Compound; Case; Method; Remark; Result
unpassivated, adsorbate-free Si(001) surface, 2×1; "reaction SiHCl3(g) → SiCl3* + H* (dissociative adsorption; SiCl3 goes to the Ge atom and H to the Si atom) at neighbouring atoms of two dimers in one row (bare Si and bare Ge), A = 2.36 nm² per surface cell"; rev-vdW-DF2//r²SCAN+rVV10; not checked against measurements; adsorption energy before reaction (negative if bound) -0.41 eV
otherwise Br-covered Si(001)-2×1; reaction Si2H6(g) → SiH3* + SiH3* (dissociative adsorption) at the two atoms of one dimer (bare Si and bare Si), 2.36 nm² cell; HSE06-D3(BJ)//r²SCAN+rVV10 with a ωB97M-V cluster correction; not checked against measurements; "adsorption energy before reaction (negative if bound) -0.73 eV; energy change on going from the separated reactants to the product -2.67 eV"
(101) surface of α-cristobalite SiO2 with 4.9 F/nm²; ligand transfer F* + HI → I* + HF, which hands I to a top Si atom (originally bonded to 3 O and 1 F), surface area of 1.63 nm² per cell; ωB97M-V//r²SCAN+rVV10 with a CCSD(T) cluster correction; not checked against measurements; "adsorption energy before reaction (negative if bound) -0.24 eV; ΔE_rxn (separated reactants → separated products) 0.77 eV; ΔE_rxn (separated reactants → adsorbed products, before desorption) 0.58 eV; desorption energy of the gaseous reaction product 0.19 eV"
p(2×2) buckled-dimer reconstruction of clean Ge(100); etch step COF2(g) → COF (on 1 Ge) + F (on 1 Ge) (COF2 breaking its C-F bond), simulation cell of 1.28 nm²; rev-vdW-DF2//r²SCAN+rVV10; not checked against measurements; "reactant adsorption energy (negative if bound) -0.44 eV; E_rxn (product minus isolated reactants) -1.70 eV"
β-Si3N4(0001) with 6.0 NH2 and 6.0 NH per nm²; reaction N-H* + SiH3(NiPr2) → N-SiH2(NiPr2)* + H2 (first ligand exchange), 1.50 nm² cell; HSE06-D3(BJ)//r²SCAN+rVV10 with a CCSD(T) cluster correction; not checked against measurements; "reactant adsorption energy (negative if bound) -0.60 eV; ΔE_rxn (separated reactants → separated products) -1.07 eV; energy of the adsorbed products relative to the separated reactants, prior to desorption -1.15 eV; ΔE for desorption of the volatile product 0.08 eV"
bare Ru(0001) facet; reaction H2O → OH* + H* (dissociative adsorption), A = 1.01 nm² per surface cell; rev-vdW-DF2//r²SCAN+rVV10; not checked against measurements; "adsorption energy before reaction (negative if bound) -0.60 eV; energy change on going from the separated reactants to the product -0.90 eV; reaction energy for the lowest-energy site found, from separated reactants to product -1.11 eV"
clean Si(001)-(2×1) with one top-layer C neighbour that is not bonded to the reaction site, at the nearest like site; reaction GeH4(g) → GeH3* + H* (dissociative adsorption) at the two atoms of one dimer (bare Si and bare Si), A = 2.36 nm² per surface cell; HSE06-D3(BJ)//r²SCAN+rVV10; not checked against measurements; "adsorption energy before reaction (negative if bound) -0.50 eV; energy change on going from the separated reactants to the product -2.48 eV"